DFT results

formula; symmetry; system; theory; E_surf [J m⁻²]
(100) TiTaO4 surface; I41md, No. 109; O-terminated, with TiTaO2 beneath; r2SCAN+U; 1.04
(01-12) Hf3NbC4 surface; R-3m, No. 166; terminated by half a plane of C, with half a plane of Hf, half a plane of C and HfNb beneath; r2SCAN; 3.32